Formula & Symmetry & Case & Method & Result \\
\hline
Pt$_{3}$Pd & P6$_{3}$/mmc & (0001) slab, 4.6 Å slab & r2SCAN & density of states within about 0.2 eV of the Fermi energy 1.760 states/eV per atom \\
Nb (niobium) & - & slab model of the (001) surface, about 14 Å thick, with titanium in place of the outermost niobium & HSE06 & density of states within about 0.2 eV of the Fermi energy 0.691 states/eV per atom; spin polarization ratio near the Fermi energy 5.41 %; largest single-site spin moment (m$_{max}$) 1.347 μ_B \\